CrTiC2 (R-3m) ((11-20)-plane biaxial strain: +1.5%) was studied in r²SCAN, where its density of states within about 0.2 eV of the Fermi energy equals 0.432 states/eV per atom and its avg. Fermi velocity vF equals 3.136 10⁵ m/s. Within r²SCAN, Pt2Ge3 (P-3m1) (lattice parameters set to Ni2Ge3 values) is found to have a density of states within about 0.2 eV of the Fermi energy of 0.410 states/eV per atom.